Simulation summary

CoZn2In (Pnma)
functional: r2SCAN
max. atomic moment: 1.14 Bohr magnetons
magnetisation μ_0M: 0.00 T
absolute spin polarisation at the Fermi level: 0.00 %
energy of the lowest non-ferromagnetic order relative to the ferromagnetic state: -19 meV per magnetic atom

Cu2AuAsS4 (I-42m), (114) surface
functional: r2SCAN+rVV10
surface energy: 0.5 J m-2

VNi3P3 (C2/m)
functional: r2SCAN+rVV10
magnetization M: 0.0 Bohr magnetons per atom

Li(CF4)3(PF6) (P-1)
functional: r2SCAN+rVV10
crystal density: 2.13 g/cc
formation energy with respect to competing phases: 41 meV per atom
cohesive energy: 4.25 eV atom⁻¹